crystal & system & method & remark & result \\
\hline
6-atom silver cluster on the bare (110) surface of rutile TiO$_{2}$ & lowest-energy flat-lying configuration & r2SCAN+rVV10 & the program warned about an electronic state; depends on the slab's thickness & shortest intracluster Ag–Ag distance 2.65 Å; d$_{min}$ to surface O 2.29 Å; Bader net charge on the supported cluster (positive = electron-deficient) 1.42 e; m$_{s}$ of the cluster (Hirshfeld, net) 0.0 Bohr magnetons; cluster–substrate binding energy excluding the relaxation of the detached cluster (positive = bound) 4.32 eV \\
lone Mg adatom at a B-type step edge on the Mg(0001) surface & - & r2SCAN+rVV10 & this method missed its lab check on metal adatoms & adsorption energy at the step foot, relative to the free atom (negative = bound) -1.531 eV \\
indium interstitial in amorphous La$_{2}$O$_{3}$ & E$_{F}$ at midgap & PBEsol on r2SCAN geometries & not checked against measurements; a learned potential made the glass; this method may prefer other sites & thermodynamically stable charge state 1 e \\
corundum (aluminum(III) oxide) & fluorine-for-oxygen substitution complexed with a magnesium-for-aluminum substitution, charge -1, spin 1/2, about C1 symmetry, nucleus: O with 4 Al at 1.85 to 1.98 Å, 1.87 Å from the atom with the most spin & PBEsol on HSE06 geometries & this charge is never the stable one & isotropic ¹⁷O hyperfine constant A$_{iso}$ -100 MHz; electron–nuclear dipolar coupling constant T for ¹⁷O (A∥ = A$_{iso}$ + 2T) -4.23 MHz; nuclear quadrupole coupling constant of ¹⁷O 2.13 MHz; spin density integrated over the atom's Voronoi cell 0.055 electrons \\
bare Ir(111) & gain peak (mostly the C-H stretch of CH3 bonded to N) in the infrared difference spectrum (after less before, reacting groups only, field normal to the surface, 20 cm-1 line width) of the step Ti(NMe2)4 → Ti(NMe2)3* + NMe2*, 1.0 nm² cell & r2SCAN+rVV10 & such values missed their lab check in r2SCAN+rVV10; the product may have lower forms & harmonic vibrational wavenumber ν̃ 2994 cm-1 \\
OH-terminated α-cristobalite SiO$_{2}$(101) with 4.9 OH nm⁻² as single silanols & reaction O-SiH3* + HCOOH → O-SiH2(O2CH)* + H2 (co-reactant's ligand exchange; following O-H* + SiH3(NiPr2) → O-SiH3* + HNiPr2; the grafted Si is bonded to one O of the surface), simulation cell of area 1.63 nm² & r2SCAN+rVV10 & - & highest occupied level of the slab relative to the vacuum level before the reaction -8.12 eV; pre-reaction slab LUMO (vs. vacuum) -1.52 eV; outward dipole moment of the cell at the transition state relative to the unreacted surface 0.10 e Å \\
loss of NCO from gas-phase Y(NCO)₃⁺ to form Y(NCO)₂⁺ & - & ωB97M-V//ωB97X-D3(BJ) & not checked against measurements & ΔE$_{diss}$(0 K) 1.50 eV \\
amorphous 2:1:1 indium-gallium-zinc oxide & O atom (bonded to 2 In, 1 Ga and 1 Zn; 2.80 Å from the defect) at an O vacancy with one H 2.2 Å away (charge -1; as H on metal; the missing O was bonded to 1 In and 2 Ga; the metals nearest to the vacant site are Ga at 1.0 Å, Ga at 1.8 Å, In at 2.7 Å, In at 3.0 Å and Zn at 3.4 Å) & LAK on r2SCAN geometries & such values missed their lab check; a learned potential made the glass; metals trap two of the electrons, and in HSE06 such forms are almost never as stable as charge +1; the sign means little, as η is near 1 & ¹⁷O quadrupolar coupling constant C_Q -3.23 MHz \\